Calculated properties

Hf0.5Zr0.5O2:Ti (12.5 cat%) in the monoclinic P21/c phase, in-plane cell vectors of the polar phase's (111) plane scaled by +2% biaxial strain, own orientation of lowest energy, one special quasi-random Hf14Zr14Ti4O64 cell by r²SCAN (remark: not checked against measurements) => mean static k value at fixed strain 23.5, static permittivity normal to the film at fixed strain, with its long axis at about 55° to the film's normal, its twofold axis at about 55° to the film's normal and the normal within its obtuse angle 25.0, orientationally averaged ε∞ 5.09, smallest principal component of the clamped static dielectric tensor 17.8, middle principal static relative permittivity at fixed strain 25.8, largest principal static relative permittivity ε^S 26.9
polar orthorhombic Hf0.75Zr0.25O2 (space group 29) with a cation-site Si fraction of 6.25%, fully relaxed Hf23Zr7Si2O64 supercell, one special quasi-random structure by LDA => mean static k value at fixed strain 24.7, long-axis (a) static dielectric constant, strain-clamped 19.4, εb at fixed strain (static) 27.8, εcc(0) at fixed strain, c being the polar axis 26.9
Sc-substituted SrZrO3 perovskite (2 Sc replacing Zr, 1 O vacancy, 8-f.u. cell), minimum-energy configuration among those sampled, fully optimized, Pm symmetry, a ≤ b ≤ c in pseudocubic notation, monodomain, clamped-cell response at 0 K by r²SCAN+rVV10 with PBEsol's Born charges and ε∞ (remark: this method missed its lab check) => mean zero-frequency dielectric permittivity ε(0) 29.3, εa(0) 31.7, static εr along b 28.2, zero-frequency relative permittivity for E ∥ c 28.0
anatase TiO2 co-doped with 4 Zn and 8 Ta on Ti sites per 12 formula units, lowest-energy configuration found, relaxed to zero stress, space group P-1, parent anatase axes with a ≤ b, single domain at 0 K and constant strain by r²SCAN+rVV10 with PBEsol's Born charges and ε∞ (remark: this method missed its lab check) => mean zero-frequency dielectric permittivity ε(0) 21.0, εa(0) 19.7, static εr along b 25.4, zero-frequency relative permittivity for E ∥ c 17.9
Hf0.5Zr0.5O2 (polar orthorhombic Pca2₁) doped with Na on 6.25% of the cation sublattice and charge-balanced by vacancies on 4.69% of O sites, fully relaxed Hf15Zr15Na2O61 supercell, one special quasi-random structure by GGA-PBEsol (remark: linear only in small fields) => mean static k value at fixed strain 27.0, long-axis (a) static dielectric constant, strain-clamped 22.0, εb at fixed strain (static) 25.4, εcc(0) at fixed strain, c being the polar axis 33.5
monoclinic (P21/c) ZrO2 with Pr on 18.8% of the cation sites and compensating vacancies on 4.69% of the O sites, stress-free, one quasi-random Zr26Pr6O61 cell by LDA => mean static k value at fixed strain 20.4, smallest principal component of the clamped static dielectric tensor 18.0, middle principal static relative permittivity at fixed strain 20.7, largest principal static relative permittivity ε^S 22.6
tetragonal (P42/nmc) Hf0.5Zr0.5O2 with Ba on 6.25% of the cation sites and compensating vacancies on 3.12% of the O sites, clamped to the polar phase's (001) plane at 0% biaxial strain, in its own lowest orientation, one quasi-random Hf15Zr15Ba2O62 cell by r²SCAN+rVV10 (remark: this method missed its lab check; the tetragonal cell is distorted, and is tetragonal only on average) => mean static k value at fixed strain 27.2, strain-clamped static relative permittivity normal to the film, fourfold axis perpendicular to the film normal 30.9, smallest principal component of the clamped static dielectric tensor 23.0, middle principal static relative permittivity at fixed strain 27.9, largest principal static relative permittivity ε^S 30.9
tetragonal (P42/nmc) HfO2 with C on 1.56% of the anion sites and compensating vacancies on 1.56% of the O sites, stress-free, Hf32CO62 cell by r²SCAN (remark: the same calculation in r2SCAN+rVV10 missed its lab check; the tetragonal cell is distorted, and is tetragonal only on average; the cell is held, and may deform if free; functionals disagree widely) => mean static k value at fixed strain 33.4, smallest principal component of the clamped static dielectric tensor 19.8, middle principal static relative permittivity at fixed strain 33.7, largest principal static relative permittivity ε^S 46.7